Compound & Functional & Remark & Result \\
\hline
cubic CdSe(110)/TlSbTe$_{2}$(10$\bar{1}$4) junction & r²SCAN+rVV10 with HSE06 band edges & - & valence band offset of CdSe with respect to TlSbTe$_{2}$ -1.22 eV; conduction band offset of CdSe with respect to TlSbTe$_{2}$ 0.0558 eV \\
Pmmn CrSBr(001) on P42/mnm MnF2(100) & r²SCAN+rVV10 with HSE06 band edges & - & valence band offset of CrSBr with respect to MnF$_{2}$ 0.537 eV; conduction band offset of CrSBr with respect to MnF$_{2}$ -2.55 eV \\
RbPrSe$_{2}$(10$\bar{1}$1)/KDyS$_{2}$(10$\bar{1}$4) junction & r²SCAN+rVV10 with HSE06 band edges & 4f levels left out & valence band offset of RbPrSe$_{2}$ with respect to KDyS$_{2}$ 0.296 eV; conduction band offset of RbPrSe$_{2}$ with respect to KDyS$_{2}$ -0.351 eV \\
KLuS$_{2}$(10$\bar{1}$4)/MoSe$_{2}$(0001) junction, fit 2 & r²SCAN+rVV10 with HSE06 band edges & - & valence band offset of KLuS$_{2}$ with respect to MoSe$_{2}$ -0.210 eV; conduction band offset of KLuS$_{2}$ with respect to MoSe$_{2}$ 1.67 eV \\